The Si self-interstitial adjacent to a substitutional In dopant (Si_i–In_Si) in diamond cubic Si in Fd-3m (charge 0, spin 1/2, about Cs symmetry, nucleus: Si with 4 Si at 2.36 to 2.37 Å, 4.72 Å from the atom with the most spin) was studied in r²SCAN on HSE06 geometries (remark: probably depends on the cell's size), where its net spin on the atom (in its Voronoi cell) equals 0.025 electrons.